Formula & System & Method & Remark & Result \\
\hline
aqueous cleavage of the Si-O bond of Si-OH at a corner of the cage Si4O6, whose other corners bear H (a cluster model of SiO2) by HF with H3O⁺ & 3 further explicit waters, etchant at 1 mol/L, its parts already together, associative path & ωB97M-V/C-PCM//B3LYP-D4 & this method missed its lab check & reactant-complex free energy at 25 °C, referenced to the free reactants 43.2 kJ mol⁻¹; Gibbs free energy of the first transition state (Si-F bond formation) relative to the separated reactants at 25 °C 67.0 kJ mol⁻¹; relative Gibbs energy of intermediate 1 (adduct, 25 °C, separated reactants = 0) 59.2 kJ mol⁻¹; G$_{rel}$ of intermediate 2 (adduct, 25 °C, reference: reactants at infinite separation) 34.6 kJ mol⁻¹; ΔG(TS3, Si–O cleavage) vs. separated reactants at 25 °C 30.9 kJ mol⁻¹; G$_{rel}$ of the product complex (25 °C, reference: infinitely separated reactants) 21.8 kJ mol⁻¹ \\
Si–N bond cleavage in the silicon oxynitride cluster model Si(OSiH$_3$)$_2$(NH$_2$)-NHSiH$_3$ by HF$_2$⁻ in aqueous solution & 3 further explicit waters, etchant at 1 mol/L, associative path & LC-ωPBE-D3(BJ)/SMD//B3LYP-D4 & this method missed its lab check & reactant-complex free energy at 25 °C, referenced to the free reactants 32.5 kJ mol⁻¹; Gibbs free energy of the first transition state (Si-F bond formation) relative to the separated reactants at 25 °C 42.8 kJ mol⁻¹; relative Gibbs energy of intermediate 1 (adduct, 25 °C, separated reactants = 0) -18.5 kJ mol⁻¹; ΔG(separated reactants → transition state 2) for forming the Si–F bond at 25 °C 16.7 kJ mol⁻¹; G$_{rel}$ of intermediate 2 (adduct, 25 °C, reference: reactants at infinite separation) -19.7 kJ mol⁻¹; ΔG(TS3, H transfer) vs. separated reactants at 25 °C 9.3 kJ mol⁻¹ \\
aqueous reaction of water with the SiO$_2$ model cluster Si(OH)$_3$-OSi(OH)$_3$ that breaks the Si–O bond & no further explicit waters, etchant at 1 mol/L, associative path & r2SCAN-D4/SMD//B3LYP-D4 & this method missed its lab check & reactant-complex free energy at 25 °C, referenced to the free reactants -1.0 kJ mol⁻¹; Gibbs free energy of the first transition state (Si-O bond formation) relative to the separated reactants at 25 °C 93.3 kJ mol⁻¹; free energy of the adduct intermediate relative to the isolated reactants at 25 °C 88.0 kJ mol⁻¹; Gibbs free energy of TS2 (Si–O bond cleavage with H transfer) relative to the separated reactants at 25 °C 128.6 kJ mol⁻¹; G$_{rel}$ of the product complex (25 °C, reference: infinitely separated reactants) 19.8 kJ mol⁻¹ \\
Si–O scission (cluster: Si(CH$_3$)$_3$-OSiH$_3$, model for: low-k SiCOH, etchant: aq. F⁻) & 3 further explicit waters, etchant at 1 mol/L, associative path & r2SCAN-D4/SMD//B3LYP-D4 & this method missed its lab check & reactant-complex free energy at 25 °C, referenced to the free reactants 32.8 kJ mol⁻¹; Gibbs free energy of the first transition state (Si-F bond formation) relative to the separated reactants at 25 °C 87.7 kJ mol⁻¹; free energy of the adduct intermediate relative to the isolated reactants at 25 °C 77.3 kJ mol⁻¹; Gibbs free energy change ΔG on going from the separated reactants to the second TS (Si–O scission) at 25 °C 82.1 kJ mol⁻¹; G$_{rel}$ of the product complex (25 °C, reference: infinitely separated reactants) 47.5 kJ mol⁻¹ \\